DFT results

HSE06 hybrid DFT run on H interstitial near the amorphous HfO2/amorphous In3GaZn2O8 interface, site in a-In3GaZn2O8 at 6.3 Å from interface no. 1, bound to 1 O in the +1 state and to 2 In in the -1 state (remark: one site in one model; a metastable level; its depth differs with its charge; this method missed its lab check) finished: thermodynamic transition level ε(0/-1) relative to the valence band maximum of amorphous In3GaZn2O8 = 1.24 eV, EC − Et (0/-1, a-In3GaZn2O8) = 1.02 eV, thermodynamic transition level ε(0/-1) relative to the valence band maximum of amorphous HfO2 = 1.41 eV, EC − Et (0/-1, a-HfO2) = 4.15 eV
HSE06 hybrid DFT run on near-interfacial V_O defect containing 2 added H atoms, a-Al2O3 on a-In3GaZn2O8, distance from interface 1 into the amorphous In3GaZn2O8: 2.6 Å (remark: one site in one model; the glass itself may hold the carrier; the passivant doesn't stay bonded at the defect; the defect moves or rebonds away from this site; includes a wider rearrangement of the stack; an unsure charge correction; this method missed its lab check) finished: thermodynamic transition level ε(+4/+2) relative to the valence band maximum of amorphous In3GaZn2O8 = 1.97 eV